We ran ωB97M-V/C-PCM//B3LYP-D4 on the aqueous cleavage of the Sn-O bond of Sn(OH)3-OSn(OH)3 (a cluster model of SnO2) by F⁻ (6 further explicit waters, etchant at 1 mol/L, a path on which the metal first binds the new group) (remark: this method missed its lab check; the change with temperature is unreliable; rough, as its top isn't a saddle; a lower path may exist; the metal has fewer neighbors than in many solids, so may react far more easily than its film; the metal may hold too few waters; ωB97M-V's barriers on metals are below measured ones; forms with a further bridge, which can be much lower, were left out) and found that its log10 of the Eyring rate constant per bond (s⁻¹) at 80 °C and 1 M etchant is -0.8.

When the aqueous cleavage of the B-O bond of B(OH)2-OPO(OH)2 (a cluster model of borophosphosilicate glass) by acid hydrolysis with H3O⁺ (associative pathway, 3 additional explicit waters, etchant concentration 1 mol/L) is calculated with ωB97M-V/C-PCM//B3LYP-D4 (remark: this method missed its lab check; the change with temperature is unreliable; probably too high, as the hydronium must stay beside the bond), the log10 of the Eyring rate constant per bond (s⁻¹) at 80 °C and 1 M etchant is 3.1 and the log10 of the Eyring rate constant per bond (s⁻¹) at 160 °C and 1 M etchant is 2.9.

When the aqueous Si-Si bond oxidation reaction SiF3-SiH3 + H2O2 (cluster model of silicon) (explicit solvation by 3 extra waters, 1 molar etchant, oxidation in more than one elementary step) is calculated with LC-ωPBE-D3(BJ)/SMD//B3LYP-D4 (remark: this method missed its lab check; the change with temperature is unreliable), the log10 of the Eyring rate constant per bond (s⁻¹) at 80 °C and 1 M etchant is -0.7.

When the aqueous Si-Si bond oxidation reaction Si(SiH3)2(OH)-SiH3 + H2SO5 (cluster model of silicon) (3 more explicit waters, c(etchant) = 1 mol/L, etchant preassembled, oxidation in multiple steps) is calculated with LC-ωPBE-D3(BJ)/SMD//B3LYP-D4 (remark: this method missed its lab check; the change with temperature is unreliable), the log10 of the pseudo-first-order Eyring rate constant per bond in s⁻¹ at 80 °C and 1 mol/L preassociated etchant is -4.3 and the log10 of the pseudo-first-order Eyring rate constant per bond in s⁻¹ at 130 °C and 1 mol/L preassociated etchant is -3.4.